First-principles data

Crystal, Symmetry, Theory, Remark, Heat of formation [eV per atom]
In3GaAlAs5, "Cm, #8", DFT (PBEsol), -, -0.26
NiCu2Al3, "P-3m1, #164", DFT (PBEsol), -, -0.37
BAl3N2As2, "P3m1, #156", HSE06 hybrid DFT, -, 0.03
ordered Nb0.5Ta0.5B, "Pmc2_1, #26", SG4, -, -0.89
NbPdGe, "P-6m2, #187", HSE06 hybrid DFT, doubtful: it includes the strain energy of another functional's geometry, -0.51
ordered Mg3Al0.5In0.5, "P4/mmm, #123", PET-OMat-S (machine-learned potential), -, -0.03
ZnPtSn, "F-43m, #216", WC, -, -0.35
Sc2Ga2InN5, "Immm, #71", DFT (PBEsol), -, -0.78
SrAgO2, "P4/mmm, #123", r2SCAN meta-GGA, -, -1.70
Zr2O, "P-3m1, #164", HSE06 hybrid DFT, -, -1.84
Mg6ZnO7, Immm, vdW-DF-C09, doubtful: it includes the strain energy of another functional's geometry, -2.89
Te3SeO8, "Ama2, #40", MACE-MPA-0+D3(BJ) (machine-learned potential), -, -1.13
Ti3RhAl3Sn2, "P-62m, #189", HSE06 hybrid DFT, doubtful: it includes the strain energy of another functional's geometry, -0.43
LaNiAs, "I4_1md, #109", HSE06 hybrid DFT, -, -1.24
Au8Sn, "I4/mmm, #139", HSE06 hybrid DFT, -, -0.01
Ca2Ag6AlGa3, "P-6m2, #187", HSE06 hybrid DFT, -, -0.24
CrB-type YGe, "Cmcm, #63", MS-B86bl, -, -0.95
In3GaTe2Se2, R3m, r2SCAN+rVV10, -, -0.49
MgCd4SeTe4, R3m, PET-OMAD-S+D3(BJ) (machine-learned potential), -, -0.40
Sc3ZrSb2, P-4m2, DFT (PBEsol), -, -0.81
RbPN2, "Fd-3m, #227", DFT-LDA, -, -0.91
Sc2TaNbGe2, P-4m2, optB86b-vdW, -, -0.64
Mg6CuAl, "Amm2, #38", r2SCAN meta-GGA, -, 0.05
YRhTe, "F-43m, #216", OFR2, -, -1.18
Ba4Zn2As3P, Cm, HSE06 hybrid DFT, -, -1.10
Bi3SbO8, "P-1, #2", r2SCAN+D3(BJ)-ATM, doubtful: it includes the strain energy of another functional's geometry, -1.34
Hg3GeSe4, "C2, #5", HSE06+D3(BJ), -, -0.19
NaLiZnTe2, "P3m1, #156", r2SCAN meta-GGA, -, -0.92
Au4SnGe3As4, "P1, #1", r2SCAN+D3(BJ)-ATM, -, -0.09
Mo4N3, "Cmmm, #65", DFT (PBEsol), -, -0.42
RbBeSb, "P-6m2, #187", rSCAN, doubtful: it includes the strain energy of another functional's geometry, -0.33
KCdTlCl6, "P312, #149", MS-PBEl, -, -1.10